DFT results

At the rev-vdW-DF2 level, trigonal Pt3ZrTeSe7 [#156] (under an applied pressure of 1 GPa) shows a calculated E_g of 0.00 eV. According to rVV10, CH3N3O2Se [P-1] (on the lattice of CH3N3O2S) has a calculated lowest direct bandgap of 3.058 eV. According to r²SCAN+rVV10, Sr [Im-3m] (-0.75% biaxial strain in the (111) plane) has a D(E) averaged from about 0.2 eV below to about 0.2 eV above E_F of 1.444 states/eV per atom, an average electron speed at the Fermi level of 2.822 10⁵ m/s, an E_strain of 0.500 meV atom⁻¹ and an average in-plane stress (tensile positive) of -0.223 GPa. According to r²SCAN+rVV10, rhombohedral HfS2 [#166] has a VRH shear modulus G of 23.56 GPa, a Hill-averaged Young's modulus of 58.85 GPa, a stiffness matrix element C11 of 152.9 GPa, a stiffness matrix element C12 of 30.54 GPa and a stiffness matrix element C13 of 9.24 GPa. At the GGA-PBEsol level, tetragonal MgSc2Fe [#123] (+2% equibiaxial strain in (001)) shows a D(E) averaged from about 0.2 eV below to about 0.2 eV above E_F of 0.497 states/eV per atom and an average in-plane stress (tensile positive) of 2.742 GPa. At the MACE-MPA-0 (machine-learned potential) level, rhombohedral Hg2Zn3S3Te2 [#160] (remark: without LO-TO splitting) shows a highest-frequency Γ mode without LO–TO splitting of 272 cm-1. At the PET-OMat-S (machine-learned potential) level, TiCo5 [F-43m] (on the lattice of HfCo5) shows a VRH shear modulus G of 61.62 GPa, a Hill-averaged Young's modulus of 160.8 GPa, a stiffness matrix element C11 of 202.4 GPa, a stiffness matrix element C12 of 104.3 GPa, a stiffness matrix element C44 of 71.80 GPa and a Poisson's ratio (Voigt–Reuss–Hill average) of 0.304. According to GGA-PBEsol, rhombohedral SrOsF6 [#148] (keeping the BaOsF6 lattice) has a nearest-neighbor distance averaged over all atoms of 2.054 angstrom. At the r²SCAN+D3(BJ) level, trigonal Hf2Pt2S3Se5 [#156] shows an average volume per atom of 22.4 Å³ per atom. According to LDA (VWN), Co9ZnGa2 [P4/mmm] (on the lattice of Cu9ZnGa2) has a D(E) averaged from about 0.4 eV below to about 0.4 eV above E_F of 1.536 states/eV per atom, a spin polarization near E_F of -78.06 % and a largest atomic spin magnetic moment of 1.583 μB. At the MACE-MPA-0 (machine-learned potential) level, rhombohedral Y3AlO6 [#146] shows a softest optical mode frequency at q = 0 (negative if unstable) of 149.9 cm-1. According to LAK, monoclinic Sr3RhC3P2N [#6] (remark: doubtful: it includes the strain energy of another functional's geometry) has a formation energy of -0.45 eV atom⁻¹. At the GGA-PBEsol level, Co3Ag4Cu [P2/m] (+0.5% biaxial strain in the (001) plane) shows a unit-cell edge length a of 4.758 angstrom, a b lattice parameter of 2.662 angstrom, a cell length c of 8.783 angstrom, a mass per unit volume of 10.05 g cm⁻³, a nearest-neighbor distance averaged over all atoms of 2.572 angstrom and a shortest Co–neighbor distance in the first coordination shell of 2.462 angstrom. According to GGA-PBEsol, tetragonal Au8Ag [#139] has an average volume per atom of 16.9 Å³ per atom. According to mBEEF, D019 Fe3Ge (parallel spin configuration) has a calculated E_g of 0.00 eV. According to GGA-PBEsol, tetragonal CaIn2Se4 [#111] has a stiffness matrix element C33 of 31.72 GPa, a stiffness matrix element C44 of 2.26 GPa and a Poisson's ratio (Voigt–Reuss–Hill average) of 0.404. At the HSE06+D3(BJ) level, C6H14P4O4Te2 [P-1] (+2.4% biaxial strain in the (001) plane, other dimensions held) shows a m_e* of 0.89 m0. At the PET-MAD-S 1.6 (machine-learned potential) level, Sc2SSe2 [C2/m] shows an incompressibility of 52 GPa. At the EAM (force field) level, MoAg [R-3m] shows an average volume per atom of 17.4 Å³ per atom. According to r²SCAN, tetragonal Hf2OCl5 [#139] (+2% equibiaxial strain in (001)) has a unit-cell edge length a of 7.139 angstrom, a cell length c of 8.880 angstrom, a mass per unit volume of 4.038 g cm⁻³, a nearest-neighbor distance averaged over all atoms of 2.308 angstrom, a shortest O–neighbor distance in the first coordination shell of 1.930 angstrom and a maximum first-shell bond length around oxygen of 1.930 angstrom. At the MS-B86bl level, cubic BaAlBr6 [#225] shows a D(E) averaged from about 0.2 eV below to about 0.2 eV above E_F of 1.490 states/eV per atom. According to GGA-PBEsol, orthorhombic Fe3Ni [#65] has a magnetization M of 1.89 Bohr magnetons per atom. According to PET-OMat-S (machine-learned potential), orthorhombic Ba2Ca2LiZn [#38] has a softest optical mode frequency at q = 0 (negative if unstable) of 44.28 cm-1. At the r²SCAN level, tetragonal Ti4N5 [#87] (remark: doubtful: two programs disagree under PBEsol) shows an extinction coefficient k at 589 nm of 1.674.